Calculated properties

Task: estimate the transition-state theory on optB88-vdW//r2SCAN+rVV10 (no better than guessing on published processes) result for the initial uptake of bis(acetylacetonato)dicarbonylruthenium after the inhibitor (dimethylamino)trimethylsilane (100 Pa; a layer with a one-molecule gap in each cell wherever it stays) on bare Ru(0001) versus amorphous SiO2 with 4.1 OH per nm² (precursor at 10 Pa) (remark: r2SCAN+rVV10 missed its lab check on sticking probabilities; first steps on ideal surfaces, not a film's selectivity; one patch of a glass that a learned potential made; the slab has a lower form; this approach missed its lab check on selectivity; uptake on Ru(0001) may be too high; uptake on SiO2 is rough).
Answer: log10 of the uptake rate on Ru(0001) over that on SiO2 (150 °C) 14.5 and log10 of the uptake rate on Ru(0001) over that on SiO2 (250 °C) 13.2